When Ge (Fd-3m) with As on 0.781% of the Ge sites (3.4×10²⁰ cm⁻³) (periodic array of neutral dopants, at the undoped r2SCAN lattice, no spin-orbit coupling, conduction band edge taken at L) is calculated with HSE06 on r²SCAN geometries (remark: not checked against measurements), the rms electron–impurity matrix element times supercell volume at momentum transfer 0.96 Å⁻¹, 0.02 eV from the band edge is 160 eV Å³.

We ran harmonic transition-state theory on optB88-vdW//rev-vdW-DF2 on the surface reaction HCOOH_ads → HCOO_ads + H_ads on Mo(110) with 6.2 × 10¹⁴ cm⁻² of preadsorbed O (simulation cell of 1.12 nm² in the surface plane) (remark: the same calculation in rev-vdW-DF2 missed its lab check on clean surfaces' barriers; the layer rearranges into a higher form than its reference, and a lower one may exist; the barrier may be too high, as the path starts above the reactants' lowest state) and found that its log₁₀ of the forward rate constant k_f (s⁻¹) at 200 °C is 10.6, its log₁₀ of the forward rate constant k_f (s⁻¹) at 300 °C is 11.3 and its log₁₀ of the forward rate constant k_f (s⁻¹) at 400 °C is 11.8.

We ran HSE06//r²SCAN+rVV10 on the reaction O(surface) + F2(g) → 2 F(surface) + 1/2 O2(g) on fluorinated (110) surface of rutile SnO2, with initial terminal and bridging F coverages of 4.7 and 4.7 nm⁻², respectively, after substituting 2 F for each of 2.3 O per nm² (lateral cell area of 1.29 nm²) (remark: not checked against measurements; a rebuilt layer, which a real surface needn't reach; sensitive to the slab's thickness) and found that its mean reaction energy between zero coverage and this coverage is -3.35 eV.

When CoCp(CO)2 adsorbed on bare Ti(0001) (molecular adsorption, coverage 0.84 nm⁻²) is calculated with r²SCAN+rVV10 (remark: partly dissociated, with a bond stretched by over 18%; may include a change of the slab's magnetic state; the slab's magnetism is unchecked; the slab's magnetism is probably much exaggerated), the d_min(C_ads-Ti_surf) is 2.03 Å, the d_min(Co_ads-Ti_surf) is 2.43 Å, the d_min(O_ads-Ti_surf) is 2.01 Å, the maximum change in Co–C bond length upon adsorption is 0.763 Å, the maximum change in C–O bond length upon adsorption is 0.269 Å and the maximum change in C–C bond length upon adsorption is 0.133 Å.

We ran DD-PBE0 on an O vacancy in amorphous In-Ga-Zn oxide (In:Ga:Zn = 2:1:1) (mean over sites, Fermi level at the conduction band minimum, against ½O2) (remark: a learned potential made the glass; not checked against measurements; some of its traps are shallow in r2SCAN, and may ionise in a larger cell) and found that its E^f (q = 0) is 3.49 eV.

When an O atom (neighbours Ga at 1.86 Å (which has 3 O), Zn at 1.92 Å (4 O), Zn at 2.01 Å (5 O), Zn at 2.07 Å (4 O); 2.94 Å from the defect) at an O vacancy (charge +1; the missing O was bonded to 1 Ga and 2 Zn; nearest metals Ga at 1.9 Å, Zn at 2.2 Å, Zn at 2.3 Å, Zn at 3.3 Å and Zn at 3.4 Å) in amorphous Ga-Zn oxide (Ga:Zn = 1:2) is calculated with HSE06 on r²SCAN geometries (remark: not checked against measurements; a learned potential made the glass; this form is never the stable one in HSE06), the ¹⁷O isotropic hyperfine coupling constant is -55.3 MHz, the smallest-magnitude ¹⁷O A-tensor principal component is -46.3 MHz, the ¹⁷O hyperfine principal value (intermediate in magnitude) is -46.8 MHz and the ¹⁷O hyperfine tensor eigenvalue of greatest magnitude is -72.9 MHz.

We ran PBEsol on the band of the C-H stretch of CH3 bonded to N (the highest in wavenumber of 3 such; 3 modes per cell) at the reacting site after the step N-H* + Hf(NMe2)4 → N-Hf(NMe2)3* + HNMe2 on AlN(10-10), with one NH2 on each top Al and one H on each top N (0.9 nm² cell) (remark: the product may have lower forms) and found that its average bond length for the stretching mode is 1.103 Å.

We ran HSE06+rVV10 on r²SCAN+rVV10 geometries on one Fe atom on substrate-free monolayer 1H-MoSe2 with an isolated O_Se point defect in the top Se sublayer (remark: not checked against measurements; assumes that the spin changes freely) and found that its through-layer migration barrier for an atom landing on the upper face, relative to its landing site is 1.58 eV and its out-of-plane diffusion barrier across the sheet from the bottom side, from the landing site is 1.00 eV.

When hcp Ru (10-11)[1-210] symmetric tilt grain boundary containing Mn (one impurity atom per 0.66 nm²) is calculated with PBEsol (remark: only its sign in r2SCAN was checked against measurements), the effect of solute on work of separation, per solute atom, Rice-Wang (positive = cohesion-enhancing, negative = embrittling), ground-state solute site on either fracture surface is 0.10 eV.

We ran r²SCAN+rVV10 on polar orthorhombic (Pca21) Hf0.5Zr0.5O2 with Y on 6.25% of the cation sites and compensating vacancies on 1.56% of the O sites ((001) film at -1% biaxial strain, one quasi-random Hf15Zr15Y2O63 cell, uniform polarization reversal with the polar and spacer layers swapping roles) and found that its mean anion shift relative to the cation sublattice is 0.545 Å and its anion effective charge Z_eff averaged over its displacement is -2.00 e.

We ran r²SCAN+rVV10 on octafluorocyclobutane adsorbed on bare W(110) (molecular adsorption, coverage 0.88 nm⁻²) and found that its sum of the net atomic Bader charges over the adsorbate is -0.11 e and its adsorbate-induced work function change is -0.25 eV.

We ran rev-vdW-DF2 on S substituting for one Al atom at a depth of 4.4 Å in Al/Ir-terminated IrAl(110) and found that its z(S) − z(top atoms of clean surface) is -4.10 Å, its S displacement from the ideal lattice site is 0.35 Å, its shortest d(S–Ir) is 2.32 Å, its shortest d(S–Al) is 2.81 Å, its Bader net atomic charge Q(S) is -0.18 e and its maximum displacement of the host atoms is 0.13 Å.

We ran r²SCAN on an interstitial fluorine atom (F_i) in Cu [Fm-3m] (competing low-energy geometry, F–Cu coordination number 4, d(F–nearest ideal Cu site) = 1.55 Å) and found that its ħω_min of the three F normal modes (frozen host) is 48 meV, its energy quantum of the second-highest of the three localised fluorine vibrations with the host held fixed is 48 meV and its vibrational quantum hν of F in a rigid host (stiffest of three modes) is 48 meV.

We ran ωB97X-D3(BJ) on gaseous SrBr⁻ (singlet, anion of: strontium monobromide) and found that its Sr-Br internuclear distance is 2.797 Å.

When Al substituting for Hf at a (011)-oriented head-to-tail 90° domain wall in ferroelectric orthorhombic HfO2 (Pca21) (domains related by the b/c axis swap (a,c,b), defect charge -1, position (0.5, 0.5, 0) in the non-polar parent unit cell, 74 Å² of wall per defect, wall motion without O leaving its cation tetrahedron) is calculated with PBEsol on r²SCAN+rVV10 geometries (remark: not checked against measurements), the domain-wall propagation barrier in the absence of the defect, at equal wall area is 0.079 eV.

We ran r²SCAN on F substituting for O in a stack of amorphous ZrO2 sandwiched between TiN(001) electrodes, with 5.2 nm⁻² of excess O (d = 1.9 Å from the electrode's outermost plane, interface 1, 1 Ti + 2 Zr coordination, 8.6×10¹³ cm^-2) (remark: one site in one model) and found that its number of electrons the electrode gains from the defect, from Bader analysis is 0.34, its nearest-neighbor distance of the F atom, to Ti is 2.1 Å and its Bader charge on F is -0.80 e.

We ran LAK on r²SCAN geometries on an O atom (bonded to 1 Ga and 2 Zn at 1.81 to 1.99 Å) in low-density amorphous structure of InGaZnO4 at 4.75 grams per cubic centimetre (undefected host, quenched structure no. 6) (remark: such values missed their lab check; a learned potential made the glass) and found that its ¹⁷O quadrupolar coupling constant C_Q is 4.88 MHz.

When In(C6H5O2)(H2O)5²⁺ (aq) (octahedral, singlet, ligand bound by 1 phenolic O, protonated at phenolic O; ligand, in any protonation state: catecholate) is calculated with ωB97M-V/SMD//B3LYP-D4 with no outer waters, the HOMO energy level (E_HOMO) is -8.214 eV, the LUMO level (possibly a diffuse orbital) is -0.029 eV, the implicit-solvent free energy of solvation is -953.4 kJ mol⁻¹ and the electric dipole moment with respect to the center of mass is 18.96 D.

We ran one-shot HSE06 on r²SCAN+rVV10 orbitals and geometries on a free-standing (10-10) film of 4 cation layers cut from hexagonal (P-3m1) La2O3 (indexed on a 3.9 × 3.9 × 6.1 Å cell, bare) (remark: not checked against measurements; it may have no barrier to the lower form; only metastable; the k-mesh can miss a band edge) and found that its electron affinity from the bulk band edge for the surface with the higher vacuum level is 0.84 eV and its bulk-based EA of the surface with the lower E_vac is 0.81 eV.

We ran rev-vdW-DF2 on the reaction cyclo[C(CH2CH3)(SiI3)CHCHCHCH]* → (EtCp)* + SiI3* on Si-terminated IrSi(011) (axes b < a < c) (remark: this method missed its lab check) and found that its E_TS − E_IS, with the adsorbed reactant as initial state is 1.06 eV and its E_a,app (from the gas-phase reactant) is -0.85 eV.

We ran r²SCAN+rVV10 on rescaled rev-vdW-DF2 geometries on Zr_Si in NiSi2(111) (Si termination, depth 3.0 Å) (remark: the same calculation in rev-vdW-DF2 missed its lab check on pure metals) and found that its Zr_Si defect formation energy with chemical potentials from solid Zr and solid Si is 0.04 eV and its ΔE_seg (this site minus the equivalent site at 4.6 Å depth) is -0.39 eV.

When an m-ZrO2 (-101) slab in vacuum (P21/c, 6 cation layers) (adsorbate-free) is calculated with r²SCAN+rVV10 (remark: this method missed its lab check), the cation layer 1–2 spacing change vs. bulk (layer 1 at surface, avg. of both sides) is -12.6 %, the cation layer 2–3 spacing change vs. bulk (layer 1 at surface, avg. of both sides) is -8.0 % and the cation layer 3–4 spacing change vs. bulk (layer 1 at surface, avg. of both sides) is 3.1 %.

We ran HSE06-D3(BJ)//r²SCAN+rVV10 on the etch step (*C)3SiF + HF(g) → (*C)2SiF2 + *CH (HF breaking the Si-C back bond) on F/4H-SiC(0001) at a coverage of one F on every surface Si site (periodic slab with a lateral area of 0.98 nm²) (remark: r2SCAN+rVV10 missed its lab check on barriers; on the hexagonally stacked one of this polytype's two terraces) and found that its intrinsic activation barrier (referenced to the adsorbed reactants) is 2.76 eV, its E_TS (relative to separated reactants) is 2.67 eV and its reverse barrier is 1.29 eV.

We ran HSE06 on r²SCAN geometries on GaAs:Be (F-43m, [Be] = 1.4×10²¹ cm⁻³, 6.25% of the Ga sublattice) (neutral dopants in a periodic supercell, undoped r2SCAN lattice parameters, without SOC) (remark: not checked against measurements) and found that its E_VBM − E_F of the pure host at equal hole concentration with a homogeneous compensating background charge is 0.358 eV.

When the reactant complex of the gas-phase reaction HfCp2Cl2 + Si(O)(OSiH3)2 → Hf(OSi(OSiH3)2(cyclo[CHCHCHCHCH]))CpCl2 (singlet; second reactant: a molecular model of a silanone, which is an Si=O; surface modeled: silica) is calculated with ωB97X-D3(BJ), the entropy with respect to the infinitely separated reactants (298 K, 1 bar) is -191.6 J/(mol K), the Cl–Si distance for the extra bond between the two reactants is 2.35 Å, the Mayer bond order of the extra chlorine–silicon bond connecting the two reactant fragments is 0.51 and the net Hirshfeld charge on the first reactant moiety is 0.40 e.

We ran ωB97M-V//ωB97X-D3(BJ) on the gas-phase dissociation In(vinyl)3⁺ → In(vinyl)2 + C2H3⁺ (remark: not checked against measurements) and found that its dissociation energy at 0 K is 3.30 eV.

When the reaction N2* → 2 N* on Si-terminated CoSi2(111) precovered with 16.1 Si per nm² (simulation cell of 1.12 nm² in the surface plane) is calculated with r²SCAN+rVV10//rev-vdW-DF2 (remark: the same calculation in rev-vdW-DF2 missed its lab check on clean surfaces' barriers; the surface itself rearranges; the products may have a lower form, or attract), the activation barrier for the back reaction starting from separately adsorbed products is 1.24 eV.

We ran r²SCAN on a complex of carbon at the oxygen position and a missing oxygen atom (C_O–V_O) in corundum (Al2O3) (charge +2, atom: O with 1 C at 1.75 Å and 4 Al at 1.85 to 2.24 Å, 1.7 Å from the defect) and found that its ground-state partial charge on oxygen from Bader analysis is -1.44 e and its defect-induced change in the Bader charge on oxygen is 0.23 e.

We ran transition-state theory on r²SCAN+rVV10 on the reaction N-H* + MoCl5 → N-MoCl4* + HCl at a full inhibitor layer of trichloro(propyl)silane (bound by Si(nPr)Cl3 + H* → SiC3H7Cl2* + HCl; 2.6 per nm²), less one molecule per cell, on amorphous Si3N4 film surface with NH2 and NH site densities of 4.3 and 4.3 nm⁻², respectively (lateral cell area 1.16 nm², under 10 Pa of gas) (remark: not checked against measurements; from a constrained structure, not a true saddle; its edge-sharing tetrahedra may be unusually reactive; one patch of a glass that a learned potential made; the slab has a lower form; with estimated vibrations) and found that its Arrhenius activation energy of the reaction from the adsorbed state at 400 °C is 1.21 eV, its base-10 logarithm of the Arrhenius A factor for reaction from the adsorbed precursor state in s⁻¹ at 400 °C is 13.2, its base-10 logarithm of the unimolecular rate constant from the adsorbed state in s⁻¹ at 400 °C is 4.1 and its log10 of the reaction probability per impingement at T = 400 °C is -9.6.

We ran B3LYP-D4/C-PCM with no outer waters on the monoanion [PtCl2(OH)(H2O)]⁻ in water solution (square planar, S = 0) and found that its d(O–H) of the most positively charged hydrogen is 0.974 Å, its zero-point vibrational energy (ZPVE) is 106.6 kJ mol⁻¹ and its Pt coordination number is 4.

We ran r²SCAN+rVV10 on rutile TiO2 with 2 Al for Ti and 1 O vacancy in 8 formula units (lowest arrangement found, (001) film clamped to the lattice of RuO2, space group Cm) (remark: not checked against measurements) and found that its fraction of O character at the top of the valence band is 0.98, its Ti character of the CBM is 0.89 and its O character of the CBM is 0.09.

We ran ωB97X-D3(BJ) on gas-phase ligand exchange between TiBr4 and SiCl4 to form TiBr3Cl and SiBrCl3 and found that its reacting Ti-Br bond length in reactant 1 is 2.30 Å, its BO_Mayer(Ti–Br) of the reacting bond in reactant 1 is 1.24, its Ti Hirshfeld charge (first reactant) is 0.30 e, its reacting Si-Cl bond distance in reactant 2 is 2.02 Å, its BO_Mayer(Si–Cl) of the reacting bond in reactant 2 is 1.25 and its q(Si) (Hirshfeld, second reactant) is 0.34 e.